First-principles data

Task: estimate the r2SCAN result for the fluorine-oxygen pair (F(i)–O(i)) in Ge (germanium) (at the measured lattice, charge -1, Cs symmetry, local vibrational mode: the highest of 2, an asymmetric Ge-O-Ge stretch) (remark: the cell may be too small).
Answer: harmonic frequency ω 818 cm-1, harmonic wavenumber for a supercell of 64 lattice sites with single-k-point sampling 821 cm-1 and harmonic LVM frequency with the defect's ¹⁶O replaced by ¹⁸O 776 cm-1

Q: What does rev-vdW-DF2 give for the band of the rock of CH3 bonded to C (mixed with the twist of CH2 bonded to C and Si; wag of CH2 bonded to C and Si; the higher in wavenumber of 2 such; one mode per cell) at the reacting site before the step O-H* + O-Si(nPr)Cl2* → (O)2Si(nPr)Cl* + HCl (earlier: Si(nPr)Cl3 binds at O-H and loses Cl as HCl) on amorphous SiO2 slab bearing 4.1 OH per square nanometer of surface (1.5 nm² per periodic cell) (remark: such values missed their lab check in r2SCAN+rVV10; one small patch, and a learned potential made the glass)?
A: The harmonic frequency ω is 1194 cm-1.

Task: estimate the r2SCAN result for the carbon-tungsten pair (CS–WMo) in molybdenite (molybdenum(IV) sulfide) (P6_3/mmc, no. 194) (2H polytype, at the measured lattice, charge -1, Cs symmetry, local vibrational mode: the highest of 3, mainly a stretch of W-C).
Answer: harmonic frequency ω 623 cm-1 and ω_harm (¹²C → ¹³C at the defect's C) 600 cm-1

Q: What does rev-vdW-DF2 give for the band of the Si-H stretch of SiH2 bonded to N and O (the higher in wavenumber of 2 such; one mode per cell) at the reacting site before the step O-H* + O-SiH2(NHtBu)* → (O)2SiH2* + tBuNH2 (earlier: SiH2(NHtBu)2 binds at O-H and loses NHtBu as tBuNH2) on amorphous InGaZnO4 slab bearing 6.9 OH per square nanometer of surface (1.2 nm² per periodic cell) (remark: such values missed their lab check in r2SCAN+rVV10; one small patch, and a learned potential made the glass)?
A: The harmonic frequency ω is 2183 cm-1.

Task: estimate the PBEsol at r²SCAN's lattice result for the phosphorus-vacancy pair (PN–VN) in GaN (gallium(III) nitride) (charge -1, Cs symmetry, local vibrational mode: the highest of 3, mainly a stretch of Ga-P, in a phonon gap) (remark: its lab check passed, but had no case like this).
Answer: harmonic frequency ω 440 cm-1

Task: estimate the PBEsol at r²SCAN's lattice result for the tantalum-hydrogen pair (Ta(Hf)–H(i)) in polar orthorhombic hafnium dioxide (Pca2_1, no. 29) (charge -1, C1 symmetry, local vibrational mode: the 3rd highest of 3).
Answer: harmonic frequency ω 940 cm-1

Q: What does r²SCAN+rVV10 give for the band of the rock of CH3 bonded to N (the 3rd highest in wavenumber of 3 such; one mode per cell) at the reacting site after the step SiMe3(NMe2) → SiMe3* + NMe2* on bare W(110) surface (1.1 nm² per periodic cell) (remark: such values missed their lab check in r2SCAN+rVV10; the product may have lower forms)?
A: The harmonic frequency ω is 1074 cm-1 and the harmonic freq. (deuterated, H → D) is 828 cm-1.

Q: What does PBEsol give for the band of the antisymmetric B-H stretch of BH2 bonded to B (one mode per cell) at the reacting site after the step Si-H* + B2H6 → Si-B2H5* + H2 on Si(100)-(2×1)-H phase with all dimers doubly occupied as H–Si–Si–H (1.2 nm² per periodic cell) (remark: the product may have lower forms)?
A: The harmonic frequency ω is 2608 cm-1.

Q: What does RPBE at r²SCAN's lattice give for the boron-vacancy pair (BAl–VAl) in AlN (aluminium nitride) (charge -3, C1 symmetry, local vibrational mode: the only one, mainly a stretch of N-B) (remark: the structure may be metastable in r2SCAN)?
A: The harmonic frequency ω is 966 cm-1.

Task: estimate the PBEsol result for the band of the O-H stretch of hydrogen-bonded OH bonded to two Al (the higher in wavenumber of 2 such; one mode per cell) at the reacting site before the step O-H* + O-Hf(OH)3* → (O)2Hf(OH)2* + H2O (earlier: HfCl4 binds at O-H and loses Cl as HCl, then H2O replaces the grafted group's Cl with OH, releasing HCl (three times)) on hydroxylated α-Al2O3(0001), with 15.3 bridging OH per nm² (1.4 nm² cell) (remark: such values missed their lab check in r2SCAN+rVV10).
Answer: harmonic frequency ω 3464 cm-1

Task: estimate the PBEsol result for the band of the antisymmetric C-H stretch of CH3 bonded to N (2 modes per cell) at the reacting site before the step NMe2* → MeN=CH2* + H* (earlier: NMe2 is adsorbed alone) on bare Mo(110) surface (1.1 nm² per periodic cell) (remark: such values missed their lab check in r2SCAN+rVV10).
Answer: harmonic vibrational frequency (intensity-weighted average) 2964 cm-1

Q: What does PBEsol give for the band of the rock of NH2 bonded to Hf (one mode per cell) at the reacting site before the step N-HfCl(NH2)2* + NH3 → N-Hf(NH2)3* + HCl (earlier: HfCl4 binds at N-H and loses Cl as HCl, then NH3 replaces the grafted group's Cl with NH2, releasing HCl (twice)) on β-Si3N4(0001) with surface densities of 6.0 nm⁻² for NH2 and 6.0 nm⁻² for NH (1.5 nm² per periodic cell) (remark: such values missed their lab check in r2SCAN+rVV10; less sure, as it couples to atoms that were held)?
A: The harmonic frequency ω is 631 cm-1.

Q: What does r2SCAN give for the nitrogen-silicon pair (NP–SiIn) in InP (indium(III) phosphide) (charge +1, C3v symmetry, local vibrational mode: the 5th highest of 6, in a phonon gap) (remark: its lab check passed, but had no case like this)?
A: The harmonic frequency ω is 216 cm-1, the harmonic frequency with the defect's ²⁸Si replaced by ³⁰Si is 214 cm-1 and the ν̃_harm (¹⁴N → ¹⁵N at the defect's N) is 215 cm-1.